Formula, Symmetry, Case, Theory, Work function [eV]
FePt2, No. 141, "(0 0 1) facet, 11.5 Å thin film", r²SCAN, 5.2